Task: estimate the r²SCAN+rVV10//rev-vdW-DF2 result for NH2NH adsorbed on Ru(0001) precovered with 1.9 chd per nm² (1.59 nm² cell, chd: 1,3-cyclohexadiene) (remark: the same calculation in rev-vdW-DF2 missed its lab check on clean surfaces; the clean surface's cell may differ in width).
Answer: ΔE_ads relative to the clean surface (positive = weaker adsorption) 0.41 eV

Q: What does rev-vdW-DF2 give for Ni(acac)2 adsorbed on Al/Ni-terminated NiAl(110) precovered with 7.3 CH3 per nm² (1.64 nm² cell, acac: acetylacetonate) (remark: this method missed its lab check on clean surfaces; it binds differently on the clean surface)?
A: The ΔE_ads relative to the clean surface (positive = weaker adsorption) is 0.88 eV.

Q: What does rev-vdW-DF2 give for Mo((CH3)3CN)2(N(CH3)2)2 adsorbed on Mo(321) precovered with 5.4 Al per nm² (1.67 nm² cell) (remark: this method missed its lab check on clean surfaces; an adsorbed state may be short-lived)?
A: The ΔE_ads relative to the clean surface (positive = weaker adsorption) is 1.64 eV.

Task: estimate the RPBE//rev-vdW-DF2 result for an atomic Cl adsorbate on the Si termination of Mo3Si(110) after preadsorption of C6H6 to a surface density of 3.0 per nm² (2.03 nm² cell) (remark: the same calculation in rev-vdW-DF2 missed its lab check on clean surfaces; the clean surface's cell may differ in width).
Answer: ΔE_ads relative to the clean surface (positive = weaker adsorption) 0.17 eV

Q: What does r²SCAN+rVV10//rev-vdW-DF2 give for atomic Si adsorbed on Rh(111) precovered with 10.2 Si per nm² (1.57 nm² cell) (remark: the same calculation in rev-vdW-DF2 missed its lab check on clean surfaces; the surface itself rearranges; an adsorbed state may be short-lived; the slab's lower magnetic state isn't used; the clean surface's cell may differ in width)?
A: The ΔE_ads relative to the clean surface (positive = weaker adsorption) is 0.80 eV.

Task: estimate the rev-vdW-DF2 result for Si3H8* on Si-terminated C54-TiSi2(111) precovered by Br* at 8.8 nm⁻² (1.36 nm² cell) (remark: this method missed its lab check on clean surfaces; the surface itself rearranges; the layer rearranges into a lower form than its reference; it may split as it lands; an adsorbed state may be short-lived; the search may have missed a lower arrangement of the layer; may include a further rebuilding of the surface; the layer is metastable; it binds differently on the clean surface).
Answer: ΔE_ads relative to the clean surface (positive = weaker adsorption) 0.48 eV

Q: What does r²SCAN+rVV10//rev-vdW-DF2 give for SiHI2 adsorbed on Si-terminated NbSi2(10-12) precovered with 6.5 Br per nm² (1.53 nm² cell) (remark: the same calculation in rev-vdW-DF2 missed its lab check on clean surfaces; the surface itself rearranges; the layer rearranges into a higher form than its reference, and a lower one may exist; an adsorbed state may be short-lived)?
A: The ΔE_ads relative to the clean surface (positive = weaker adsorption) is 1.23 eV.

Q: What does r²SCAN+rVV10//rev-vdW-DF2 give for Ni(dmap)2 adsorbed on Ni/Si-terminated NiSi(111) precovered with 2.6 Si per nm² (1.54 nm² cell, dmap: 1-dimethylamino-2-propoxide) (remark: the same calculation in rev-vdW-DF2 missed its lab check on clean surfaces; an adsorbed state may be short-lived; it binds differently on the clean surface)?
A: The ΔE_ads relative to the clean surface (positive = weaker adsorption) is 0.96 eV.

Q: What does optB88-vdW//rev-vdW-DF2 give for SiH3SiH2SiH2(ads) on CoSi2(111) (Si-term., 6.3 CH2CHCH2/nm² preadsorbed) (1.12 nm² cell) (remark: the same calculation in rev-vdW-DF2 missed its lab check on clean surfaces; the surface itself rearranges; the layer rearranges into a higher form than its reference, and a lower one may exist; an adsorbed state may be short-lived; a pose with a barely broken bond is lower; the search may have missed a lower arrangement of the layer)?
A: The ΔE_ads relative to the clean surface (positive = weaker adsorption) is 1.74 eV.

Task: estimate the optB88-vdW//rev-vdW-DF2 result for Ir(EtCp)(cod) adsorbed on Ir(111) precovered with 7.4 O per nm² (1.61 nm² cell, cod: 1,5-cyclooctadiene) (remark: the same calculation in rev-vdW-DF2 missed its lab check on clean surfaces; includes a transfer of charge that depends on the cell, and is probably overstated; it binds differently on the clean surface).
Answer: ΔE_ads relative to the clean surface (positive = weaker adsorption) -0.17 eV

Task: estimate the RPBE//rev-vdW-DF2 result for Al(CH3)3 adsorbed on Al-terminated θ-CuAl2(001) precovered with 1.6 hfac per nm² (1.83 nm² cell, hfac: hexafluoroacetylacetonate) (remark: the same calculation in rev-vdW-DF2 missed its lab check on clean surfaces; the surface itself rearranges; the clean surface's cell may differ in width).
Answer: ΔE_ads relative to the clean surface (positive = weaker adsorption) 0.19 eV

Q: What does RPBE//rev-vdW-DF2 give for SiCl on Si-terminated tetragonal MoSi2(112) with 4.8 preadsorbed Si atoms/nm² (1.24 nm² cell) (remark: the same calculation in rev-vdW-DF2 missed its lab check on clean surfaces; the surface itself rearranges)?
A: The ΔE_ads relative to the clean surface (positive = weaker adsorption) is -0.40 eV.